| compound | space group | method | static dielectric constant |
|---|---|---|---|
| monoclinic Sr6SbAs2Br3 | C2/m | r²SCAN | 12.4 |
| Na2CdSnSe4 | I-4 | PBEsol | 8.9 |